crystal, system, method, remark, result
"ZrSSe-on-PtSe2 bilayer, with the ZrSSe layer ordered S-Zr-Se upward, going from AbC AbC to AbC BcA stacking by sliding", "sites labeled bottom to top, uppercase for anions and lowercase for cations, strained to the same lattice parameter", optB86b-vdW, not checked against measurements, lattice constant 3.709 Å; change in the electrostatic potential step (vacuum above minus below) -105.6 mV; switchable 2D polarization (half the magnitude of the change in the vertical dipole per area) 0.468 pC/m
parallel bilayer van der Waals heterostructure of MgBr2 on SnSe2 undergoing interlayer sliding from AbC AbC to AbC BcA, "sites labeled bottom to top, uppercase for anions and lowercase for cations, strained to the same lattice parameter", rev-vdW-DF2, not checked against measurements, lattice constant 3.836 Å; change in the electrostatic potential step (vacuum above minus below) -30.1 mV; switchable 2D polarization (half the magnitude of the change in the vertical dipole per area) 0.133 pC/m
parallel bilayer of CdI2-type ZnI2 sliding from AbC AbC to AbC BcA stacking, "stacking listed bottom to top, anions in uppercase", optB86b-vdW, not checked against measurements, lattice constant (fixed at the lone layer's) 4.030 Å
AbA/BcB/CaC/AbA/CaC/BcB-stacked 6-layer MoS2, "stacking listed bottom to top, anions in uppercase", DFT (LDA), not checked against measurements, lattice constant (fixed at the lone layer's) 3.120 Å; electrostatic potential step (vacuum above minus below) -82.5 mV; out-of-plane 2D polarization (positive upward) -0.730 pC/m